Calculated properties

ScRh₆Ga₅ (C2/m), Ge_{Ga} (site 3 of 3), site fraction 1/15 / vdW-DF2 / density of states within about 0.4 eV of the Fermi level: 0.460 states/eV per atom
sodium zinc antimonide (NaZnSb) (P4/nmm), neutral Zn_{Na}, -1.5% biaxial strain in the (001) plane, 24-atom supercell / PBEsol / density of states within about 0.4 eV of the Fermi level: 0.192 states/eV per atom
GaBPSb (Cm), Ge_{P} (next to 1 B), site fraction 1/6 / EV93 / density of states within about 0.4 eV of the Fermi level: 0.119 states/eV per atom
Sc4RhPd3 (P4/mmm), In substituting for Pd (next to 6 Pd and 8 Sc), 1 in 12 / r²SCAN / density of states within about 0.4 eV of the Fermi level: 0.629 states/eV per atom
YPtSi (Pnma) / HISS+SOC / density of states within about 0.4 eV of the Fermi level: 0.291 states/eV per atom
Ti₆FeIn₂ (P6̄2m), neutral Va_{Ti} (13-fold site), 27-atom simulation cell / r²SCAN / density of states within about 0.4 eV of the Fermi level: 1.050 states/eV per atom
Co₆PtNi₂Al₃ (C2/m), neutral Va_{Ni}, 24-atom simulation cell / PBEsol / density of states within about 0.4 eV of the Fermi level: 1.198 states/eV per atom / spin polarisation near the Fermi level: -54.63 % / net spin moment of the cell: 16.15 μB / largest spin moment on one atom: 1.322 μB
NbW3Se5Te3 (P3m1), neutral W interstitial, 36-atom cell / vdW-DF / density of states within about 0.4 eV of the Fermi level: 0.185 states/eV per atom
Ti2Fe4AlGa (Pmma), Hf substituting for Ti (14-fold site), 25% Hf / optB86b-vdW (remark: doubtful) / density of states within about 0.4 eV of the Fermi level: 0.913 states/eV per atom / spin polarisation near the Fermi level: -42.02 % / net spin moment of the cell: 7.387 μB / largest spin moment on one atom: 1.322 μB
TiIrSi (Pnma), neutral Ti_{Ir}, 24-atom simulation cell / LDA (remark: doubtful: the average over energy may be far from the value at the Fermi level itself, and can even change the other way) / density of states within about 0.4 eV of the Fermi level: 0.659 states/eV per atom
PdCu2Se4 (Imma) / r²SCAN / density of states within about 0.4 eV of the Fermi level: 0.610 states/eV per atom
Ni3Sn (P63/mmc) / HISS / density of states within about 0.4 eV of the Fermi level: 0.337 states/eV per atom
Ti₈C₄N₃O (R3̄m), neutral Va_{Ti} (next to 3 C, 2 N and 1 O), 32-atom simulation cell / PBEsol / density of states within about 0.4 eV of the Fermi level: 0.279 states/eV per atom
Pd15SiAl16 (Fm-3m) / PBEsol / density of states within about 0.4 eV of the Fermi level: 0.298 states/eV per atom
CrFeCo2 (P4/mmm), neutral Co vacancy, 32-atom cell / PBEsol (remark: doubtful) / density of states within about 0.4 eV of the Fermi level: 1.050 states/eV per atom / spin polarisation near the Fermi level: -37.69 % / net spin moment of the cell: 10.47 μB / largest spin moment on one atom: 1.915 μB
RuCo₂Ni (P4/mmm), Au_{Ru}, 12.5% Au-doped / r²SCAN / density of states within about 0.4 eV of the Fermi level: 0.883 states/eV per atom / spin polarisation near the Fermi level: -34.70 % / net spin moment of the cell: 46.7 μB / largest spin moment on one atom: 2.057 μB
Sr₅Bi₃O (Fmmm) / HSEsol (remark: doubtful: the cell's symmetry or starting geometry may have kept it from a lower structure) / density of states within about 0.4 eV of the Fermi level: 0.243 states/eV per atom
IrGe₄ (P3₁21) / MS-PBEl / density of states within about 0.4 eV of the Fermi level: 0.228 states/eV per atom
Hf₃S₂SeTe₃ (Cm) / vdW-DF / density of states within about 0.4 eV of the Fermi level: 0.171 states/eV per atom
Sr3Pd4Sb4 (Pmmm) / rMS-RPBEl / density of states within about 0.4 eV of the Fermi level: 0.334 states/eV per atom
Ru₂Co₃Cu₅ (P6̄m2), Ag_{Cu} (site 1 of 3), 20% Ag-doped / r²SCAN / density of states within about 0.4 eV of the Fermi level: 0.673 states/eV per atom / spin polarisation near the Fermi level: -8.44 % / net spin moment of the cell: 5.182 μB / largest spin moment on one atom: 1.871 μB
Ca₃Cu₄Ga₄ (I4̄2m), In_{Ga}, site fraction 1/12 / PBEsol / density of states within about 0.4 eV of the Fermi level: 0.464 states/eV per atom
Y₈As₃Te₄Se (R3̄m) / r²SCAN / density of states within about 0.4 eV of the Fermi level: 0.380 states/eV per atom
Zr4InSiC2 (P-6m2), neutral In vacancy, 32-atom cell / SG4 / density of states within about 0.4 eV of the Fermi level: 0.451 states/eV per atom